DFT results

Within r2SCAN+rVV10, Ni₆PtCoSi₈ (Pm, no. 6) (remark: doubtful: it includes the strain energy of another functional's geometry) is found to have a heat of formation of -0.52 eV/atom.
Al₆Ga₂Mn (P6̄2m, no. 189) (-2% [0001] uniaxial strain) was studied in r2SCAN, where its cell volume per atom equals 15.2 Å³/atom.